Q: What does r2SCAN+U shifted to the HSE06 gap give for PaGeMoO6 (P-31c)?
A: The static index of refraction (electronic only) is 2.18, the ε∞ is 4.74, the real part of the complex refractive index at 589 nm is 2.25, the optical birefringence (λ → ∞) is 0.135, the birefringence Δn at 589 nm is 0.145 and the Abbe number Vd is 22.

Q: What does r2SCAN shifted to the HSE06 gap give for Cu2HfTeSeS (C2/m)?
A: The static index of refraction (electronic only) is 3.15, the ε∞ is 9.90, the real part of the complex refractive index at 589 nm is 3.42, the optical birefringence (λ → ∞) is 0.477, the birefringence Δn at 589 nm is 0.449 and the threshold energy for direct absorption of 1 per micrometer is 1.07 eV.

Q: What does r2SCAN+rVV10 shifted to the HSE06 gap give for Rb2OsBr5Cl (I4mm)?
A: The static index of refraction (electronic only) is 2.03, the ε∞ is 4.12, the real part of the complex refractive index at 589 nm is 2.21, the optical birefringence (λ → ∞) is 0.067, the birefringence Δn at 589 nm is 0.167 and the threshold energy for direct absorption of 1 per micrometer is 2.63 eV.

Q: What does r2SCAN+U shifted to the HSE06 gap give for NaFe(AsO4)F (C2/c)?
A: The static index of refraction (electronic only) is 1.78, the ε∞ is 3.17, the real part of the complex refractive index at 589 nm is 1.82, the optical birefringence (λ → ∞) is 0.076, the birefringence Δn at 589 nm is 0.095 and the Abbe number Vd is 25.

Task: estimate the r2SCAN+U+rVV10 shifted to the HSE06 gap result for CsRbFeCl4 (P-1).
Answer: static index of refraction (electronic only) 1.66, ε∞ 2.75, real part of the complex refractive index at 589 nm 1.68, optical birefringence (λ → ∞) 0.013, birefringence Δn at 589 nm 0.014 and Abbe number Vd 40

Q: What does r2SCAN shifted to the HSE06 gap give for Mg5CrS6 (C2/m)?
A: The static index of refraction (electronic only) is 2.22, the ε∞ is 4.92, the real part of the complex refractive index at 589 nm is 2.33, the optical birefringence (λ → ∞) is 0.012, the birefringence Δn at 589 nm is 0.048 and the threshold energy for direct absorption of 1 per micrometer is 2.20 eV.

Task: estimate the r2SCAN shifted to the HSE06 gap result for NdBiO4 (P2/c).
Answer: static index of refraction (electronic only) 2.23, ε∞ 4.98, real part of the complex refractive index at 589 nm 2.42, optical birefringence (λ → ∞) 0.072, birefringence Δn at 589 nm 0.058 and threshold energy for direct absorption of 1 per micrometer 2.27 eV

Q: What does r2SCAN+rVV10 shifted to the HSE06 gap give for TlHoTe2 (R-3m)?
A: The static index of refraction (electronic only) is 2.97, the ε∞ is 8.84, the real part of the complex refractive index at 589 nm is 3.40, the optical birefringence (λ → ∞) is 0.081, the birefringence Δn at 589 nm is 0.082 and the threshold energy for direct absorption of 1 per micrometer is 2.50 eV.